Within PBEsol, the Co3RuNb2 (10-10) surface (P6_3/mmc) (4.1-Å-thick slab) is found to have a N(E) within ~0.2 eV of EF of 1.441 states/eV per atom, a spin polarization around the Fermi energy of 12.38 % and a highest spin moment of any atom of 0.558 Bohr magnetons. Within OFR2, Ag8Li3 (C2/m) (remark: doubtful: it includes the strain energy of another functional's geometry) is found to have a ΔHf of -0.12 eV per atom. Within PBEsol, neutral copper on the silicon site (site 3 of 3) in Cu4Ca2Si3P (P4mm) (vs. pure elements, 40 atoms/cell) is found to have an energy of formation of 1.05 eV. Within r2SCAN+rVV10, the (001) surface of HfB12 (Fm-3m) (11.0 Å film) is found to have a N(E) within ~0.2 eV of EF of 0.144 states/eV per atom. Within r2SCAN+D3(BJ), a sheet of V2O5 (P21/c) (1 layer) (remark: doubtful) is found to have a hole effective mass mh* harmonically averaged over directions of 6.084 m_0. A neutral As interstitial in Ga6Al2N3As5 (P1) (32-atom cell, from the pure elements) was studied in r2SCAN+D3(BJ) (remark: doubtful: it includes the strain energy of another functional's geometry), where its energy of formation equals 2.34 eV. A neutral Pt vacancy (site 1 of 3) in Sr2Pt4AlGe3 (P-4m2) (30-atom cell, from the pure elements) was studied in r2SCAN, where its energy of formation equals 1.25 eV. the NiPt5 (010) surface (Cmmm) (11.6-Å-thick slab) was studied in PBEsol, where its mean NN distance equals 2.664 Å, its distance between the top and bottom atomic planes of the slab equals 9.461 Å and its shortest interatomic distance d_min equals 2.644 Å. The (001) surface of K2CdSnS4 (I-42m) (10.1 Å film) was studied in PBEsol, where its E_vac − E_VBM equals 5.79 eV. Within HISS, the Zn2MgP2 (11-20) surface (P-3m1) (5.9-Å-thick slab) is found to have an E_vac − E_VBM of 5.48 eV. the InSc2Y3N6 (010) surface (Cmmm) (7.1-Å-thick slab) was studied in HSE06, where its computed VBM–CBM gap equals 2.19 eV. Within PBEsol, the Fe3RuTi4 (110) surface (P4/mmm) (6.3-Å-thick slab) is found to have a vacuum work function of 4.64 eV. Within PBEsol, the In2Au8Ge (001) surface (Immm) (17.7-Å-thick slab) is found to have a N(E) within ~0.2 eV of EF of 0.346 states/eV per atom. Y2SiGeO7 (P43) was studied in r2SCAN, where its volume per atom equals 12.6 Å³/atom. PtSeTe (P2_1/m) was studied in rev-vdW-DF2 (remark: doubtful: it includes the strain energy of another functional's geometry), where its ΔHf equals -0.35 eV per atom. Within SOGGA11, ZrSr6O8 (Fm-3m) is found to have a G_Hill of 47.16 GPa, an isotropic Young's modulus in the Voigt–Reuss–Hill (VRH) scheme of 116.0 GPa, an elastic tensor component C11 of 127.2 GPa, an elastic tensor component C12 of 43.83 GPa, an elastic tensor component C44 of 51.22 GPa and a Poisson's ratio νH in the Hill approximation of 0.230. Bismuth replacing selenium (site 2 of 3) in Pb5Mg2S4Se3 (Cm) (on 1 of 9 sublattice sites) was studied in MACE-MPA-0 (machine-learned potential), where its energy of substitution equals 2.25 eV. Within evGW0@r2SCAN, Se2S (P2_1) is found to have a computed largest eigenvalue gap in the neighborhood of the Fermi level of 2.626 eV and a computed highest occupied to lowest unoccupied eigenvalue gap of 2.626 eV. Sc3Te2S2 (C2/m) was studied in r2SCAN+SOC, where its computed VBM–CBM gap equals 0.00 eV. A neutral Bi-on-Mn antisite in MnBiS2Cl (Pnma) (40-atom cell) was studied in r2SCAN+rVV10 (remark: not the ground state; doubtful: the run may have ended in a false, metastable or unconverged electronic or spin state), where its net spin magnetisation per cell equals 36 Bohr magnetons. A neutral Ge-on-Te antisite (3-fold site) in SnGe4Se3Te2 (P1) (30-atom cell, from the pure elements) was studied in mBEEF (remark: doubtful: it includes the strain energy of another functional's geometry), where its energy of formation equals 1.28 eV. Within MACE-MPA-0 (machine-learned potential), the Rh3V2 (010) surface (Immm) (3.6-Å-thick slab) is found to have a surface energy per unit area of 2.04 J/m^2. Ru7Mo (P-6m2) was studied in HISS, where its computed VBM–CBM gap equals 0.00 eV. CdSiP2 (I-42d) was studied in PBEsol, where its average electron effective mass equals 0.34 m_0. Gold replacing iridium in Cu4IrHf (F-43m) (on 1 of 4 sublattice sites) was studied in r2SCAN, where its N(E) within ~0.4 eV of EF equals 0.518 states/eV per atom. Within LAK, the ordered Ge0.75Si0.25 (110) surface (P2_1/m) (H-passivated thin film, t = 10.1 Å) is found to have an E_vac − E_VBM of 4.76 eV. ZnBaSe2 (P4_2/m) was studied in r2SCAN, where its elastic tensor component C44 equals 16.32 GPa, its Poisson's ratio νH in the Hill approximation equals 0.288, its polycrystalline longitudinal sound velocity equals 3.213 km s⁻¹, its transverse sound velocity vt of the polycrystalline aggregate equals 1.754 km s⁻¹ and its θD^el equals 176.8 K. BiPbSbO6 (P312) was studied in HSE06, where its volume per atom equals 15.4 Å³/atom. Within r2SCAN, SrSbAsO6 (P312) is found to have a lattice constant a of 5.089 Å and a c of 5.419 Å. Ti2Hf5C3N4 (R3m) was studied in PET-OMAD-S (machine-learned potential), where its elastic tensor component C44 equals 188.8 GPa and its Poisson's ratio νH in the Hill approximation equals 0.225. Within rev-vdW-DF2, a neutral In vacancy in MgCuIn4 (I4/mcm) (24-atom cell, from the pure elements) (remark: doubtful: it includes the strain energy of another functional's geometry) is found to have an energy of formation of 0.50 eV. The (010) surface of Ca3Zn (Pnma) (14.9 Å film) was studied in vdW-DF-cx, where its vacuum work function equals 1.39 eV.